Computed values

Crystal  Space group  System  Method  Remark  Result
Zn5Sc3  Cmmm  -  TM  -  density of states N(E) averaged over approximately EF ± 0.2 eV 0.476 states/eV per atom
CoCuAl  I4mm  -  LDA (VWN)  -  density of states N(E) averaged over approximately EF ± 0.2 eV 0.497 states/eV per atom; Fermi-surface average of vF 3.764 10⁵ m/s
In3B2SbAs4  Imm2  ε_[100] = -3.6%, uniaxial  HSE  -  density of states N(E) averaged over approximately EF ± 0.2 eV 0.079 states/eV per atom
TaAu5  P4/mmm  -  OFR2  -  density of states N(E) averaged over approximately EF ± 0.2 eV 0.446 states/eV per atom
V2Cu3Ni3  Pmmm  -  PBEsol+SOC  -  density of states N(E) averaged over approximately EF ± 0.2 eV 1.276 states/eV per atom; highest spin moment of any atom 1.594 μB; max. abs. orbital moment on a single atom 0.020 μB
V2GaC  P63/mmc  -  HSE  -  density of states N(E) averaged over approximately EF ± 0.2 eV 0.421 states/eV per atom; Hill shear modulus 140.3 GPa; Hill Young's modulus EH 342.0 GPa; elastic constant C11 377.3 GPa; elastic constant C12 83.67 GPa; elastic constant C13 139.4 GPa
W3Ta7  C2/m  -  GGA-PBEsol  -  density of states N(E) averaged over approximately EF ± 0.2 eV 0.969 states/eV per atom
Ni4Cu5  I4/mmm  -  HISS  -  density of states N(E) averaged over approximately EF ± 0.2 eV 0.248 states/eV per atom; spin polarisation of the electronic states near the Fermi level -7.85 %; highest spin moment of any atom 0.966 μB
Nb2RuCo3  R-3m  -  WC  -  density of states N(E) averaged over approximately EF ± 0.2 eV 1.519 states/eV per atom
ScPtAuCu  Pmmm  +2.25% (001) biaxial strain  LAK  -  density of states N(E) averaged over approximately EF ± 0.2 eV 0.556 states/eV per atom; Fermi-surface average of vF 4.570 10⁵ m/s
YTi2Ge4  Immm  with the lattice vectors of YSc2Ge4  r²SCAN+SOC  -  density of states N(E) averaged over approximately EF ± 0.2 eV 0.616 states/eV per atom
Sn3Si4C3  R3m  -  revTPSS  doubtful  density of states N(E) averaged over approximately EF ± 0.2 eV 0.192 states/eV per atom